The (110) face of Ti3Ba2Se8 (No. 12) (19.8 Å film) was studied in PBEsol, where its specific surface energy equals 0.25 J m-2. Ba_Sr (next to 12 Al, 3 Ca and 1 Sr) in Al8CaSr3 (No. 160) (1 in 12) was studied in SevenNet-0 (machine-learned potential), where its substitution energy equals 0.15 eV. Within PBEsol, the (11-20) surface of SrMgPdAg (R3m) (9.2 Å film) (remark: doubtful) is found to have a near-Fermi-level density of states (DOS, window half-width ≈ 0.2 eV) of 0.464 states/eV per atom. Within PBEsol+DMFT, MnHgC4N4Se4 (P1) is found to have a largest paramagnetic-state d-shell local moment at long times of 4.708 Bohr magnetons and a max. d-shell μ_inst of 4.740 Bohr magnetons. Within r2SCAN+SOC, I_S (3-fold site) in Bi3S4 (No. 166) (1 in 16) is found to have a near-Fermi-level density of states (DOS, window half-width ≈ 0.4 eV) of 0.326 states/eV per atom. Within EV93, a neutral Sc-on-Ru antisite in ScRu2Ga2 (P4/mbm) (30-atom cell) is found to have a near-Fermi-level density of states (DOS, window half-width ≈ 0.4 eV) of 0.518 states/eV per atom. The (001) face of RhInO3 perovskite (7.9 Å film) was studied in HSE03, where its theoretical direct band gap equals 1.877 eV. Within r2SCAN, the (100) face of IrCaB (No. 12) (3.5 Å film) is found to have a specific surface energy of 1.73 J m-2. F_N (site 3 of 3) in NbTi5C3N3 (No. 156) (1 in 12) was studied in r2SCAN, where its near-Fermi-level density of states (DOS, window half-width ≈ 0.4 eV) equals 0.332 states/eV per atom. Within r2SCAN, the (10-11) face of Al7In6 (No. 166) (9.5 Å film) is found to have an E_vac − EF of 4.04 eV. Within PBEsol, the (101) face of Pd2Co3Fe5 (No. 123) (10.8 Å film) is found to have a near-Fermi-level density of states (DOS, window half-width ≈ 0.2 eV) of 0.747 states/eV per atom, an electron spin polarization in an energy window around EF of -55.49 % and a highest spin moment of any atom of 3.065 Bohr magnetons. Within r2SCAN, the (100) face of CuMgBa (No. 129) (8.7 Å film) is found to have an E_vac − EF of 2.80 eV.